First-principles data

crystal; symmetry; method; Fermi-level DOS projected onto Ir 5d orbitals (per eV per Ir atom); Fermi-level DOS projected onto Pd 4d orbitals (per eV per Pd atom)
hexagonal Pd5Ir; P-6m2; r²SCAN; 1.29; 1.16